[r²SCAN with HSE06 band edges] Na2Cu2ZrS4 [C2/m], copper-on-zirconium antisite: N_unpaired (q = -2) = 1, N_unpaired (q = -3) = 0.00